scheelite-type scandium orthovanadate [I41/a], (001) slab | r²SCAN | surface energy: 0.7 J m⁻²
Tl3Dy [Pm-3m], (110) slab | r²SCAN | surface energy: 0.7 J m⁻²
InBi2Se4 [R-3m], (0001) slab | optB88-vdW | surface energy: 0.2 J m⁻²
Ga4Co2Mn [R-3m], (01-18) slab | r²SCAN | surface energy: 1.5 J m⁻²